Simulation summary

the reaction Rh(MeCp)(chd)* → Rh(cyclo[C(CH2)CHCHCHCH])(chd)* + H* on Rh(111) precovered with 7.6 CO per nm², 1.57 nm² cell, chd: 1,3-cyclohexadiene; rev-vdW-DF2 (remark: this method missed its lab check on clean surfaces' barriers); activation energy from the adsorbed reactant: 0.34 eV; transition-state destabilization relative to the clean surface, both energies referenced to the gas (positive = less stable): -0.75 eV
Lu2Ni2Al (Immm); DFT-PBEsol (remark: not checked against measurements); Sharvin conductance per unit area through the (111) plane: 0.617 ×10¹⁵ S/m²; orientation-averaged ballistic conductance per unit area: 0.569 ×10¹⁵ S/m²